tetragonal rutile O2Sn, Nb–vacancy complex (Nb_{Sn}–V_{Sn}) by HSE (remark: Nb_Sn–v_Sn can rearrange into a lower defect; v_Sn(-4) may not be converged; v_Sn can rearrange into a lower defect) → binding energy (positive if they attract) (Nb_Sn(+1) + v_Sn(-4) → Nb_Sn–v_Sn(-3)) 3.20 eV
zincblende GeSi (space group F-43m), As–Ga complex (As_{Si}–Ga_{Si}), alloy with ordered site occupancy by r²SCAN (remark: As_Si–Ga_Si(0) can rearrange into a lower defect) → binding energy (positive if they attract) (As_Si(+1) + Ga_Si(-1) → As_Si–Ga_Si(0)) 0.29 eV